First-principles data

| compound | space group | theory | result |
|---|---|---|---|
| Nb2TiTaC4 | P3m1 | DFT-PBEsol | lowest optical phonon at the zone centre (negative if imaginary) 89.97 cm⁻¹ |
| C$_{6}$H$_{6}$IP | P2$_{1}$/m | rVV10 | formation energy -0.04 eV/atom |